At the r2SCAN level, PdCaP [Pmc2_1, no. 26] shows a formation energy from the elements of -1.1 eV atom⁻¹.
At the HSE06 level, K6OSe2 [P-3m1, no. 164] shows a formation energy from the elements of -1.1 eV atom⁻¹.
At the PBEsol level, InZn3Ca [I4mm, no. 107] (biaxially strained by +1% in the (100) plane) shows a density of states within about 0.2 eV of the Fermi energy of 0.428 states/eV per atom, an energy difference ΔE with respect to the unstrained lattice of 0.959 meV atom⁻¹ and an average in-plane stress (tensile positive) of 0.715 GPa.
At the PET-OMAD-S (machine-learned potential) level, Sn2CaS3 [I4/mmm, no. 139] shows a formation energy from the elements of -1.0 eV atom⁻¹.
According to HSE06, PbAlNb6 [Pm-3, no. 200] has a density of states within about 0.2 eV of the Fermi energy of 1.061 states/eV per atom.
At the TASK level, C7H6N4Te [P-1] shows a computed lowest direct band-gap energy E_dir of 1.886 eV.
According to PBEsol, InFe2Si [P4/mmm, no. 123] has a compression modulus of 152 GPa.
At the r²SCAN+D3(BJ) level, C4H5BrClN3 [P-1, no. 2] (pressure: 0.5 GPa) shows a lattice parameter along the a axis of 5.791 Å, a unit cell dimension b of 7.077 Å, a cell length c of 8.228 Å, a ρ of 2.189 g/cm3, an avg. NN distance rNN of 1.239 Å and a shortest center-to-vertex distance in the Br coordination polyhedron of 1.880 Å.